DFT results

monoclinic HfO2 in P21/c, La on Hf's site next to Zr on Hf's site, charge +2, spin 3/2, about C1 symmetry, nucleus: O with 3 Hf at 2.13 to 2.28 Å and 1 O at 2.37 Å, with the most spin by r²SCAN on HSE06 geometries → quadrupole coupling eQVzz/h of ¹⁷O -11.6 MHz, net spin on the atom (in its Voronoi cell) 0.678 electrons
elemental silicon (Si), interstitial N complexed with a substitutional Sn dopant (N_i–Sn_Si), net magnetization 0 μB (q = +1), 1 μB (q = 0) by r²SCAN + one-dimensional multiphonon theory with HSE06 coupling (remark: other routes probably dominate; such values missed their lab check badly, and real capture can be far faster) → direct multiphonon capture cross-section at 300 K (hole capture at charge 0) 1.4e-17 cm²